Computed values

Compound; Symmetry; Case; Theory; Result
Si4Ge3C; P-43m; +3% biaxial strain in the (001) plane, other dimensions held; r²SCAN+rVV10; "density of states at the Fermi level 0.041 states/eV per atom; energy relative to the unstrained cell 23.26 meV/atom; mean in-plane stress, positive in tension 6.504 GPa"
Ti3NiSi4; Pm; at 2.5 GPa; DFT (PBE); density of states at the Fermi level 0.488 states/eV per atom